According to r2SCAN+SOC, the neutral silicon vacancy (V(Si)) in CaPd2GeSi in #129 (40-site supercell, all Δμ = 0 relative to the elemental phases) has a formation enthalpy of 1.8 eV.
According to SevenNet-l3i5 (machine-learned potential), neutral nitrogen in an interstitial position (N(i)) in Ti-Nb-Co compound TiNbCo4 in #12 (36-site supercell, all Δμ = 0 relative to the elemental phases) has a formation enthalpy of -0.5 eV.
According to r2SCAN, the neutral iridium vacancy (V(Ir)) (14-fold site) in scandium iridium phosphide Sc2Ir5P2 in #123 (36-site supercell, all Δμ = 0 relative to the elemental phases) has a formation enthalpy of 1.7 eV.
According to PBEsol, a neutral As vacancy in SrAuAs in P63/mmc (24-atom cell, from the pure elements) (remark: doubtful) has a formation enthalpy of 2.6 eV.